tetragonal Zn4PtY5 (space group P4/mmm), (110) facet, t_film = 10.0 Å by BEEF-vdW → N(E) within ~0.2 eV of EF 0.971 states/eV per atom
rhombohedral Ga4CuPt2Ba (space group R-3m), (10-10) facet, t_film = 3.7 Å by r2SCAN+SOC → N(E) within ~0.2 eV of EF 0.516 states/eV per atom
tetragonal Ni4CaSi2 (space group P42/mnm), (001) facet, t_film = 3.6 Å by DFT-PBEsol → N(E) within ~0.2 eV of EF 0.892 states/eV per atom
orthorhombic Ga3La3Ge (space group Imm2), (010) facet, t_film = 8.8 Å by DFT-r2SCAN → N(E) within ~0.2 eV of EF 0.778 states/eV per atom
rhombohedral Co3Hf2Sc2 (space group R-3m), (10-11) facet, t_film = 11.2 Å by OFR2 → N(E) within ~0.2 eV of EF 0.667 states/eV per atom
hexagonal magnesium germanide (space group P-62m) by DFT-PBEsol → N(E) within ~0.2 eV of EF 0.237 states/eV per atom
AlW, (001) thin film, slab thickness of about 11 Å by MS-B86bl → N(E) within ~0.2 eV of EF 0.557 states/eV per atom
tetragonal GaNi5Se2 (space group I4/mmm), two-dimensional (2D) nanosheet, 2 ML by HISS → N(E) within ~0.2 eV of EF 0.293 states/eV per atom
Co4Fe3, (001) thin film, roughly 10 Å in thickness, a {100} face of the cubic parent, outermost cobalt substituted with nickel by DFT-PBEsol → N(E) within ~0.2 eV of EF 1.058 states/eV per atom, spin polarisation near the Fermi level -73.15 %, highest spin magnetic moment among all atomic sites 2.692 Bohr magnetons
orthorhombic ruthenium monoboride (space group Immm), (010) facet, t_film = 7.4 Å by DFT-PBEsol → N(E) within ~0.2 eV of EF 0.615 states/eV per atom
SnVTi2, (110) thin film, thickness ≈ 12 Å, indices referred to the ordered cell, Pb substituted for the outermost Sn by DFT (LDA) → N(E) within ~0.2 eV of EF 1.198 states/eV per atom, spin polarisation near the Fermi level -0.69 %, highest spin magnetic moment among all atomic sites 0.046 Bohr magnetons
tetragonal CoFeTi2Sb2 (space group I-42d), (110) facet, t_film = 4.1 Å by DFT-PBEsol → N(E) within ~0.2 eV of EF 0.611 states/eV per atom, spin polarisation near the Fermi level -24.68 %, highest spin magnetic moment among all atomic sites 0.747 Bohr magnetons
tetragonal GaCoFe4 (space group P4/mmm), (110) facet, t_film = 8.1 Å by DFT-PBEsol → N(E) within ~0.2 eV of EF 0.856 states/eV per atom, spin polarisation near the Fermi level -41.50 %, highest spin magnetic moment among all atomic sites 2.723 Bohr magnetons
cubic InZnPt (space group F-43m), (110) facet, t_film = 8.7 Å by r2SCAN+SOC (remark: doubtful: the k-mesh, or the interpolation on it, may be too coarse) → N(E) within ~0.2 eV of EF 0.434 states/eV per atom
rhombohedral VZr3S8 (space group R-3m), two-dimensional (2D) nanosheet, 1L by DFT-PBEsol → N(E) within ~0.2 eV of EF 0.397 states/eV per atom, spin polarisation near the Fermi level 99.26 %, highest spin magnetic moment among all atomic sites 1.007 Bohr magnetons
rhombohedral PdNb3S6 (space group R-3), (11-20) facet, t_film = 5.8 Å by DFT-PBEsol → N(E) within ~0.2 eV of EF 0.354 states/eV per atom
orthorhombic Mo2W3V3 (space group Immm), (010) facet, t_film = 8.7 Å by DFT-HSE06 → N(E) within ~0.2 eV of EF 0.529 states/eV per atom
hexagonal CoTi5 (space group P63/mmc), (10-10) facet, t_film = 4.7 Å by BEEF-vdW → N(E) within ~0.2 eV of EF 1.688 states/eV per atom
Bi4Sc5Se, (001) thin film, slab thickness of about 15 Å, surface indexed in the ordered cell by DFT (LDA) → N(E) within ~0.2 eV of EF 0.313 states/eV per atom
hexagonal Co5Fe (space group P-62m), (10-10) facet, t_film = 11.1 Å by DFT-PBEsol → N(E) within ~0.2 eV of EF 0.994 states/eV per atom, spin polarisation near the Fermi level -60.73 %, highest spin magnetic moment among all atomic sites 2.480 Bohr magnetons
Au2MgCa, (10-10) thin film, thickness ≈ 9 Å, indices referred to the ordered cell, Pd substituted for the outermost Au by HSEsol (remark: doubtful) → N(E) within ~0.2 eV of EF 0.311 states/eV per atom
SrGa2Si2 (space group P-3m1), (11-20) surface, 8.4 Å film by DFT-PBEsol → N(E) within ~0.2 eV of EF 0.171 states/eV per atom
CoCuAl (space group P21/m) by r2SCAN+rVV10 → N(E) within ~0.2 eV of EF 0.448 states/eV per atom, spin polarisation near the Fermi level -45.10 %, highest spin magnetic moment among all atomic sites 1.778 Bohr magnetons
hexagonal GaMg2 (space group P63/mmc), (0001) facet, t_film = 7.2 Å by DFT-PBEsol (remark: doubtful) → N(E) within ~0.2 eV of EF 0.504 states/eV per atom